With PBE0@PBE, we obtain for a (11-20)-oriented YAlN2 surface in P3m1, #156 (5.2 Å film) an E_vac − E_VBM of 4.91 eV.